Calculations on the Td-MoTe2/single-layer ZrNCl junction with r²SCAN+rVV10 yield an unrelaxed work of separation W_sep of 0.250 J m⁻², an interlayer distance of 3.201 Å, a contact work function of 4.773 eV and a vacuum level change (sheet-covered minus bare surface) of 0.032 eV.
With r²SCAN with HSE06 band edges, we obtain for largely disordered BeTa on amorphous HfSiO4 with 2 O/nm² between them (remark: a learned potential made the glass; doubtful) a hole barrier height of 4.744 eV.
Calculations on Re (10-10) (P6_3/mmc)/MgF2 (101) (P4_2/mnm) with r²SCAN+rVV10 with HSE06 band edges (remark: this method failed a lab check: a barrier's change between two metals on one substrate) yield an electron barrier height of 2.90 eV and a hole barrier height of 6.73 eV.
With r²SCAN+rVV10 with HSE06 band edges, we obtain for GeTe (100) (Fm-3m)/AlP (110) (F-43m) a valence band lineup (GeTe measured from AlP) of 1.58 eV and a conduction band lineup (GeTe measured from AlP) of -0.40 eV.